Computed values

RPBE ΔSCF on r2SCAN+rVV10 geometries predicts that a surface W atom (bonded to 10 W, and to Si and C of the adsorbate; 0.1 Å above the adsorbate-free surface's top heavy atom) beside the adsorbed product of the step SiMe3* → SiMe2* + Me* (earlier: SiMe3(NMe2) dissociates at its bond to NMe2) on bare W(110) (coverage 0.88 per nm²) (remark: its lab check passed, but had no case like this; the product may have lower forms) has a core-level W 4f7/2 binding energy (from the Fermi level, calibrated to one measured line) of 31.26 eV and a core-level W 4f7/2 binding-energy shift (relative to the substrate's own line) of -0.14 eV.